HISS predicts that V_O with added F near the a-ZrO2/a-Al2O3 interface (5.2 Å into the a-Al2O3 from interface 1) (remark: one site in one model; a metastable level in HSE06; involves a charge at which the stack's own anions bond to each other; the same calculation in HSE06 missed its lab check) has an Et − Ev (+3/+2), a-ZrO2 of 1.30 eV.